| Crystal | Space group | System | Theory | Remark | Result |
|---|---|---|---|---|---|
| wurtzite GaN | P63mc | Tc on Ga's site, charge +1, spin 1/2, about Cs symmetry, nucleus: Ga with 4 N at 1.93 to 1.98 Å, 3.15 Å from the atom with the most spin, mean of 4 alike | DD-PBE0 on HSE06 geometries | - | C_Q(⁶⁹Ga) 14.7 MHz; spin-up minus spin-down electron count in the atom's Voronoi cell 0.003 electrons |
| beta-gallium oxide | - | defect pair of N replacing O and S replacing O, charge 0, spin 1/2, on the O site with 3 Ga at a mean 1.91 Å and the O site with 3 Ga at a mean 1.87 Å, about C1 symmetry, nucleus: Ga with 1 N at 1.94 Å and 5 O at 1.95 to 2.14 Å, 1.94 Å from the atom with the most spin | HSE06 | this charge is never the stable one | C_Q(⁶⁹Ga) -27.5 MHz; η_Q 0.71; spin-up minus spin-down electron count in the atom's Voronoi cell -0.004 electrons; l = 0 projected spin population in the atom's PAW sphere -0.006 electrons; N_p↑ − N_p↓ in the atom's PAW sphere -0.008 electrons; d-orbital spin population in the atom's PAW sphere 0.004 electrons |